Computed values

diffusion of the pair of substitutional Mg and a vacancy on Cu sites along the (211) twin boundary in θ-CuAl2 by r²SCAN (remark: not checked against measurements; the defect's lowest form includes an antisite, and might come apart) → E_seg relative to the same defect in bulk CuAl₂ (negative = bound) -0.95 eV